Computed values

crystal	system	functional	remark	free surface segregation energy E_seg (bulk Mo substitutional reference, most stable site on either fracture surface, exothermic negative) [eV]
Ga atom at the Σ3 twist boundary on the (110) plane of bcc Mo	1 solute atom per 0.84 nm²	r²SCAN	not checked against measurements	-1.22